Calculated properties

When the (150) face of orthorhombic LaNiIn₄ (Cmcm) (no spin) is calculated with DFT (r2SCAN), the surface energy σ is 0.87 J m-2. When YIn3Se6 (R3) is calculated with DFT (r2SCAN), the shear modulus of elasticity is 19 GPa and the elastic modulus is 53 GPa. We ran DFT-PBEsol on Heusler Co₂MnSn and found that its bulk modulus B is 195 GPa. We ran DFT (r2SCAN) on the (10-12) surface of BaMg2P2 (P-3m1) and found that its surface energy σ is 0.72 J m-2.